First-principles data

C₂H₄ adsorbed on Si-CH₃-terminated a-SiO₂ (4.1 Si-CH₃ nm⁻²), coverage 0.69 per nm², reacted: C3H7 (with CH3 from the surface, on Si) by HSE06-D3//r²SCAN+rVV10 (remark: not checked against measurements; one small patch, and a learned potential made the glass; other products may be lower) -> reactive chemisorption energy, gas-phase reference (negative = exothermic) -1.32 eV